Crystal & Symmetry & Functional & Result \\
\hline
GaLiGeSe4 & I-4, no. 82 & r²SCAN+rVV10 & density 4.45 g/cm³; energy above competing phases 3 meV/atom; cohesive energy 3.51 eV/atom \\
Ta3Pb2CsO10 & P4/mmm, no. 123 & DFT (r2SCAN) & electrons' least distance to the next band, among the states near their edge 0.21 eV; holes' least distance to the next band, among the states near their edge 0.11 eV \\